Q: What does r2SCAN meta-GGA give for a (112) slab of tetragonal Tb-Mo-Al compound TbMo2Al4 (space group I4/mmm)?
A: The work function Φ is 4.03 eV.